First-principles data

Cl-terminated Si(001)-(2×1), reaction AsH3(g) + Cl* → AsH2* + HCl(g) (exchange with a surface group; the two bonds swap partners) at a surface Ge atom next to Si, A_cell = 2.36 nm² | r2SCAN+rVV10 | length of the new arsenic–germanium bond in the reaction product 2.44 Å